{"compound": "bare NiSi(010), in the setting Pnma, whose b is the shortest axis versus amorphous SiO2 with 4.1 OH per nm²", "system": "initial uptake of MoCl5 after the inhibitor (dimethylamino)trimethylsilane (100 Pa; a layer with a one-molecule gap in each cell wherever it stays, which leaves NiSi(010) with none), precursor at 10 Pa", "method": "transition-state theory on rev-vdW-DF2//r2SCAN+rVV10 (no better than guessing on published processes)", "remark": "this method missed its lab check on sticking probabilities; first steps on ideal surfaces, not a film's selectivity; one patch of a glass that a learned potential made; the slab has a lower form; this approach missed its lab check on selectivity; uptake on NiSi(010) may be too high", "log10(rate on NiSi(010) / rate on SiO2) at 250 °C": 8.4}